First-principles data

## YScCSe [R3m], (11-20) surface, 5.4 Å film
DFT (r2SCAN) results
E_surf: 1.46 J/m²

## alpha-CaF2(311) slab, 4.9 Å film
r2SCAN+D4 results
E_surf: 1.23 J/m²
expt.: CaF2 (Fm-3m): surface energy 0.45 J/m² (298 K)

## Ra2AsI [R-3m], (11-20) surface, 7.4 Å film
DFT-PBEsol results
E_surf: 0.54 J/m²

## rhombohedral Sc2S3(10-10) slab [R-3c], 3.7 Å film
DFT-PBEsol results
E_surf: 0.51 J/m²

## orthorhombic CaPtAl(100) slab [Pnma], 14.2 Å film
DFT (r2SCAN) results
E_surf: 1.31 J/m²

## trigonal Mg3Ag2Ga4Al2(0001) slab [P-3m1], 12.2 Å film
MACE-MPA-0 (machine-learned potential) results
E_surf: 0.50 J/m²

## hexagonal SrPd2In(10-10) slab [P63/mmc], 7.9 Å film
DFT (r2SCAN) results
E_surf: 1.11 J/m²

## trigonal RbTlS(11-20) slab [P3m1], 8.6 Å film
MACE-MPA-0+D3(BJ) (machine-learned potential) results
E_surf: 0.34 J/m²